Calculated properties

crystal, space group, case, functional, "magnetic ions' share of the states at the poorer edge of the gap by DMFT, taken as 0 if there is no gap or a wide band sets it [%]"
LaCrO₃, R3̄c, "double counting: following, kelvin: 600", PBEsol+DMFT at 600 K, 77
LaPdO3, R-3c, "double counting: following, kelvin: 600", PBEsol+DMFT at 600 K, 0.0